According to r2SCAN, an O atom (neighbours Ga at 1.82 Å (which has 4 O), Zn at 1.88 Å (4 O), Zn at 2.14 Å (4 O), In at 2.26 Å (5 O); 2.81 Å from the defect) at an O vacancy holding two H (charge 0; as two H on metals; the missing O was bonded to 2 In and 1 Ga; nearest metals Ga at 1.8 Å, In at 2.3 Å, Zn at 2.8 Å, In at 2.9 Å and Zn at 3.5 Å) in amorphous InGaZnO4 (cooled at 270 K/ps) (remark: not checked against measurements; a learned potential made the glass; includes a lasting rearrangement of the glass; with the core hole its sign may differ) has an O 1s XPS binding energy shift (initial-state approximation) referenced to the mean of all O sites in the defect-free film of 0.34 eV and a change in the atom's initial-state O 1s binding energy on introducing the defect of -0.51 eV.